First-principles data

- cubic Ba2ScHfS6 [Fm-3m]: r2SCAN+rVV10 perceptual lightness L* 57, a* coordinate in CIELAB color space -2, CIE b* -3, C* value in CIELAB color space 4
- tetragonal SrCaPd5Ge2 [P4/mmm]: r2SCAN meta-GGA imaginary part of the interband dielectric function at 3 eV 7.3, imaginary part of the interband dielectric function at 5 eV 5.6
- Y2ScCu [P4mm]: r2SCAN meta-GGA perceptual lightness L* 77, a* coordinate in CIELAB color space -3, CIE b* 4, C* value in CIELAB color space 5
- monoclinic In2HfI4Br2 [C2/m]: r2SCAN+rVV10 average In Bader charge 0.72 e, average Hf Bader charge 2.16 e, average I Bader charge -0.57 e, average Br Bader charge -0.65 e
- RbOsHBr6 [P1]: r2SCAN+rVV10 occupation n_4p per Rb atom 6.0, occupied Rb 4p band center relative to the valence band maximum -10.43 eV, occupation n_5d per Os atom 6.3, occupied Os 5d band center relative to the valence band maximum -3.13 eV, occupation n_1s per H atom 0.6, occupied H 1s band center relative to the valence band maximum -6.74 eV
- half-Heusler DyPtBi: r2SCAN meta-GGA second-order elastic constant C11 162 GPa, second-order elastic constant C12 68.7 GPa, second-order elastic constant C44 47.3 GPa
- tetragonal Y2ZrIn3 [P4/mmm]: r2SCAN meta-GGA nearest-neighbour bond length d(Zr–In) 3.15 Å, nearest-neighbour bond length d(Y–In) 3.28 Å
- tetragonal TiNi12Zn3 [P4/mmm]: r2SCAN meta-GGA plasma frequency ωp 3.54 eV, root-mean-square Fermi velocity 2.86 ×10⁵ m/s, figure of merit ρ0λ 13.6 ×10⁻¹⁶ Ω m², minimum plasma frequency 2.45 eV, plasma frequency along the direction where it is highest 3.97 eV, ρλ product along the best axis 10.7 ×10⁻¹⁶ Ω m²
- monoclinic Hf5N2 [C2/c]: r2SCAN meta-GGA occupation n_5d per Hf atom 2.8, occupied Hf 5d band center relative to the Fermi level -2.05 eV, occupation n_2p per N atom 4.1, occupied N 2p band center relative to the Fermi level -5.12 eV
- K2Mg(SO4)2·6H2O [P21/c]: r2SCAN meta-GGA ratio of bulk to shear moduli (K/G) 2.33, speed of sound (longitudinal) 4.54 km/s, transverse elastic wave velocity vt 2.37 km/s, average sound velocity 2.65 km/s, T_Debye 361 K, κph,min 1.1 W/(m·K)
- hexagonal MgFe6Sn6 [P6/mmm]: r2SCAN meta-GGA Fe 3d PDOS at EF (states/eV/Fe atom) 0.30, Sn 5s PDOS at EF (states/eV/Sn atom) 0.026, Sn 5p PDOS at EF (states/eV/Sn atom) 0.11
- trigonal Bi2TeSeBr2 [P3m1]: r2SCAN+rVV10 electron effective mass in the ab plane 0.31 mₑ, electron effective mass along [001] 5.0 mₑ
- trigonal PbYInBr6 [P-31c]: r2SCAN+rVV10 nearest-neighbour bond length d(Y–Br) 2.80 Å, nearest-neighbour bond length d(Pb–Br) 3.02 Å, nearest-neighbour bond length d(In–Br) 3.24 Å
- hexagonal Ba2Sr3Al5Ge [P-6m2]: r2SCAN meta-GGA C_abs/V of a small sphere in water (400–700 nm) 17 μm²/μm³, C_abs/V of a small sphere in water (700–1350 nm) 5.2 μm²/μm³
- trigonal Ti3Te4Se2 [P3m1]: r2SCAN+rVV10 (remark: metallic, and in good metals electrons carry most of the heat) ratio of bulk to shear moduli (K/G) 1.53, speed of sound (longitudinal) 3.19 km/s, transverse elastic wave velocity vt 1.89 km/s, average sound velocity 2.09 km/s, T_Debye 211 K, κph,min 0.44 W/(m·K)
- monoclinic Be2Si2As3P [C2]: r2SCAN meta-GGA hole effective mass at 19 degrees from the crystallographic a direction 0.27 mₑ, b-axis hole effective mass 0.38 mₑ, effective hole mass along a direction tilted 19° from the normal to the a–b plane 0.59 mₑ
- tetragonal Sr2Ag4Sb3As [P-4m2]: r2SCAN+rVV10 magnitude of CQ(As) 129 MHz, max. NQR freq. (As) 64.7 MHz
- Ca2MnTiO6 [P21/c]: r2SCAN+U average Ca Bader charge 1.60 e, average Mn Bader charge 2.03 e, average Ti Bader charge 2.36 e, average O Bader charge -1.27 e
- HgPu2Br6 [C2/m]: r2SCAN+rVV10 electron DOS effective mass 20 mₑ, 300 K effective density of conduction-band states NC 2.3e+21 per cm³, separation between the lowest conduction band and the next one of the same spin 0.04 eV, mh* 3.9 mₑ, hole DOS mass mdh 2.8 mₑ, valence-band effective DOS at 300 K 1.2e+20 per cm³
- tetragonal PrNi2Sb2 [I4/mmm]: r2SCAN meta-GGA unscreened free-carrier plasma energy ħω_p 4.40 eV, lowest of the three principal unscreened plasma energies 4.19 eV, position of the lowest plasmon resonance 15.33 eV, plasmonic quality factor −ε1/ε2 at 633 nm 0.03, solar-weighted absorptance of an optically thick sample 46 %, luminous transmittance of a 10 nm thick film 32 %
- monoclinic Tl3CdBr6 [P21/c]: r2SCAN+rVV10 electronic density of states N(EF) with SO coupling 0.36 per eV per atom
- monoclinic BaIrIn [C2/m]: r2SCAN meta-GGA perceptual lightness L* 70, a* coordinate in CIELAB color space 5, CIE b* 0.00, C* value in CIELAB color space 5
- orthorhombic ruthenium diboride [Pmmn]: r2SCAN meta-GGA perceptual lightness L* 73, a* coordinate in CIELAB color space -3, CIE b* 11, C* value in CIELAB color space 11
- tetragonal La2MgPd4Zn3 [P-4m2]: r2SCAN meta-GGA (remark: metallic, and in good metals electrons carry most of the heat) ratio of bulk to shear moduli (K/G) 4.42, speed of sound (longitudinal) 3.91 km/s, transverse elastic wave velocity vt 1.63 km/s, average sound velocity 1.84 km/s, T_Debye 203 K, κph,min 0.55 W/(m·K)